crystal & space group & theory & band gap pressure coefficient [meV/GPa] & theoretical volumetric deformation potential of the energy gap [eV] & theoretical dE_g^dir/d ln V [eV] & bulk modulus [GPa] \\
\hline
monoclinic C$_7$H$_8$N$_4$S & P2$_1$ & r2SCAN+rVV10 & -144 & 1.61 & 0.95 & 11.2 \\